DFT (PBEsol) predicts that orthorhombic CrMo3W5 [Imm2, No. 44] has an enthalpy of formation of 0.03 eV/atom. DFT (PBEsol) gives hexagonal N7Nb2Ta5 [P-6m2, No. 187] an enthalpy of formation of -1.33 eV/atom. r2SCAN+SOC predicts that tetragonal BrCl3Cs2Sn [I4mm, No. 107] (remark: doubtful: it includes the strain energy of another functional's geometry) has an enthalpy of formation of -1.78 eV/atom. PET-OMAD-S (machine-learned potential) gives tetragonal Bi4SeY5 [I4/m, No. 87] an enthalpy of formation of -1.14 eV/atom.